Simulation summary

| Formula | Space group | Case | Functional | Remark | Result |
|---|---|---|---|---|---|
| strontium orthostannate | #64 | p-type carriers | HSE06+SOC | - | highest power factor over relaxation time (300 K) 13 ×10¹⁰ W/(m K² s); highest power factor over relaxation time (600 K) 18 ×10¹⁰ W/(m K² s); highest power factor over relaxation time (900 K) 20 ×10¹⁰ W/(m K² s) |
| Sb2Te3 | C2/m | holes | HSE06+SOC | - | highest power factor over relaxation time (900 K) 40 ×10¹⁰ W/(m K² s) |
| Sn2As2Te5 | #164 | p-type carriers | r2SCAN+SOC | The undoped crystal's own electrons and holes change the coefficient by 10 μV/K or more up to 10¹⁹ per cm³ at 300 K, up to 10²⁰ at 600 K and up to 10²⁰ at 900 K, and the second set's often at heavier doping and lower temperature too. Those values hang on the gap, and on giving electrons and holes the same relaxation time. r2SCAN usually makes a gap too narrow | highest power factor over relaxation time (900 K) 68 ×10¹⁰ W/(m K² s) |
| HfZnSr2S5 | #36 | p-type carriers | r2SCAN+SOC | - | highest power factor over relaxation time (600 K) 17 ×10¹⁰ W/(m K² s); highest power factor over relaxation time (900 K) 24 ×10¹⁰ W/(m K² s) |
| SrNa2P4O12 | #125 | p-type carriers | r2SCAN+SOC | - | highest power factor over relaxation time (900 K) 8.9 ×10¹⁰ W/(m K² s) |
| Al2Ge2O7 | #15 | p-type carriers | r2SCAN+SOC | The holes are so heavy that they may hop rather than move in bands, which the calculation assumes | highest power factor over relaxation time (300 K) 11 ×10¹⁰ W/(m K² s); highest power factor over relaxation time (600 K) 16 ×10¹⁰ W/(m K² s); highest power factor over relaxation time (900 K) 17 ×10¹⁰ W/(m K² s) |
| HoCsS2 | #166 | p-type carriers | r2SCAN+SOC | - | highest power factor over relaxation time (with a coefficient of at least 100 microvolt per K, 300 K) 7.6 ×10¹⁰ W/(m K² s) |
| ReO2F3 | P21/c | holes | HSE06+SOC | The holes are so heavy that they may hop rather than move in bands, which the calculation assumes | highest power factor over relaxation time (300 K) 4.1 ×10¹⁰ W/(m K² s); highest power factor over relaxation time (600 K) 4.5 ×10¹⁰ W/(m K² s); highest power factor over relaxation time (900 K) 4.1 ×10¹⁰ W/(m K² s) |
| PdSi3P2 | P1 | electrons | r2SCAN+SOC | The undoped crystal's own electrons and holes change the coefficient by 10 μV/K or more up to 10¹⁸ per cm³ at 300 K, up to 10¹⁹ at 600 K and up to 10²⁰ at 900 K, and the second set's often at heavier doping and lower temperature too. Those values hang on the gap, and on giving electrons and holes the same relaxation time. r2SCAN usually makes a gap too narrow. HSE06 gives these bands a gap of 0.35 eV | highest power factor over relaxation time (300 K) 11 ×10¹⁰ W/(m K² s); highest power factor over relaxation time (600 K) 32 ×10¹⁰ W/(m K² s); highest power factor over relaxation time (900 K) 53 ×10¹⁰ W/(m K² s) |
| TaPtS5 | Cmcm | holes | HSE06+SOC | - | highest power factor over relaxation time (300 K) 0.93 ×10¹⁰ W/(m K² s); highest power factor over relaxation time (600 K) 1.4 ×10¹⁰ W/(m K² s) |
| SnGeTe2 | #62 | conduction electrons | r2SCAN+SOC | The undoped crystal's own electrons and holes change the coefficient by 10 μV/K or more up to 10¹⁸ per cm³ at 300 K, up to 10¹⁹ at 600 K and up to 10²⁰ at 900 K, and the second set's often at heavier doping and lower temperature too. Those values hang on the gap, and on giving electrons and holes the same relaxation time. r2SCAN usually makes a gap too narrow. HSE06 gives these bands a gap of 0.47 eV | highest power factor over relaxation time (with a coefficient of at least 100 microvolt per K, 300 K) 7.3 ×10¹⁰ W/(m K² s); highest power factor over relaxation time (with a coefficient of at least 100 microvolt per K, 900 K) 48 ×10¹⁰ W/(m K² s) |
| Ca4TiN4 | P-1 | holes | r2SCAN+SOC | - | highest power factor over relaxation time (600 K) 17 ×10¹⁰ W/(m K² s); highest power factor over relaxation time (900 K) 20 ×10¹⁰ W/(m K² s) |
| tetraindium tritelluride | #58 | p-type carriers | HSE06+SOC | - | highest power factor over relaxation time (300 K) 3.9 ×10¹⁰ W/(m K² s); highest power factor over relaxation time (600 K) 8.9 ×10¹⁰ W/(m K² s); highest power factor over relaxation time (900 K) 15 ×10¹⁰ W/(m K² s) |
| zinc telluride | #186 | conduction electrons | r2SCAN+SOC | - | highest power factor over relaxation time (with a coefficient of at least 100 microvolt per K, 300 K) 1.3 ×10¹⁰ W/(m K² s) |
| SrBa4Te5 | #166 | p-type carriers | r2SCAN+SOC | - | highest power factor over relaxation time (600 K) 16 ×10¹⁰ W/(m K² s); highest power factor over relaxation time (900 K) 31 ×10¹⁰ W/(m K² s) |
| Bi3InS6 | R3m | holes | r2SCAN+SOC | The undoped crystal's own electrons and holes change the coefficient by 10 μV/K or more up to 10¹⁸ per cm³ at 600 K and up to 10¹⁹ at 900 K, and the second set's often at heavier doping and lower temperature too. Those values, of which some even have their sign reversed, hang on the gap, and on giving electrons and holes the same relaxation time. r2SCAN usually makes a gap too narrow. HSE06 gives these bands a gap of 0.81 eV | highest power factor over relaxation time (300 K) 8.2 ×10¹⁰ W/(m K² s); highest power factor over relaxation time (600 K) 18 ×10¹⁰ W/(m K² s); highest power factor over relaxation time (900 K) 30 ×10¹⁰ W/(m K² s) |
| rhodium(III) bromide | #12 | p-type carriers | HSE06+SOC | - | highest power factor over relaxation time (300 K) 11 ×10¹⁰ W/(m K² s); highest power factor over relaxation time (600 K) 14 ×10¹⁰ W/(m K² s); highest power factor over relaxation time (900 K) 14 ×10¹⁰ W/(m K² s) |
| strontium zinc tantalate | #164 | p-type carriers | HSE06+SOC | - | highest power factor over relaxation time (300 K) 55 ×10¹⁰ W/(m K² s); highest power factor over relaxation time (600 K) 97 ×10¹⁰ W/(m K² s); highest power factor over relaxation time (900 K) 110 ×10¹⁰ W/(m K² s) |
| SnCsPS4 | #62 | p-type carriers | HSE06+SOC | - | highest power factor over relaxation time (300 K) 14 ×10¹⁰ W/(m K² s); highest power factor over relaxation time (600 K) 20 ×10¹⁰ W/(m K² s); highest power factor over relaxation time (900 K) 25 ×10¹⁰ W/(m K² s) |
| AgBaTeF | #129 | conduction electrons | r2SCAN+SOC | - | highest power factor over relaxation time (300 K) 5.9 ×10¹⁰ W/(m K² s) |
| strontium orthogermanate | #14 | p-type carriers | HSE06+SOC | The holes are so heavy that they may hop rather than move in bands, which the calculation assumes | highest power factor over relaxation time (900 K) 8.4 ×10¹⁰ W/(m K² s) |
| NbNaS2 | #194 | p-type carriers | HSE06+SOC | - | highest power factor over relaxation time (600 K) 23 ×10¹⁰ W/(m K² s) |
| rock-salt lead selenide | #225 | conduction electrons | r2SCAN+SOC | The undoped crystal's own electrons and holes change the coefficient by 10 μV/K or more up to 10¹⁸ per cm³ at 300 K, up to 10¹⁹ at 600 K and up to 10¹⁹ at 900 K, and the second set's often at heavier doping and lower temperature too. Those values hang on the gap, and on giving electrons and holes the same relaxation time. r2SCAN usually makes a gap too narrow. HSE06 gives these bands a gap of 0.14 eV | highest power factor over relaxation time (900 K) 50 ×10¹⁰ W/(m K² s) |
| ThCuKS3 | #63 | p-type carriers | HSE06+SOC | - | highest power factor over relaxation time (300 K) 14 ×10¹⁰ W/(m K² s); highest power factor over relaxation time (600 K) 30 ×10¹⁰ W/(m K² s); highest power factor over relaxation time (900 K) 36 ×10¹⁰ W/(m K² s) |